DFT results

Compound & Space group & Case & Theory & Result \\
\hline
Li2Zn(CO3)2 & R-3 & - & HSE06 & calculated bandgap energy 5.74 eV \\
Al2Pd & Fm-3m & (311) facet & r²SCAN & surface energy σ 1.33 J m⁻² \\